Task: estimate the DFT (r2SCAN) result for MgRuSi [Pnma].
Answer: shear modulus 64 GPa and Young's modulus 167 GPa

Q: What does DFT (r2SCAN) give for VMnFeSi [F-43m]?
A: The shear modulus is 174 GPa and the Young's modulus is 431 GPa.

Q: What does r2SCAN+rVV10 give for Ca3NSb [Pm-3m]?
A: The shear modulus is 56 GPa and the Young's modulus is 129 GPa.

Task: estimate the DFT (r2SCAN) result for Pb2Sn3Te5 [R-3m].
Answer: shear modulus 28.9 GPa and Young's modulus 71 GPa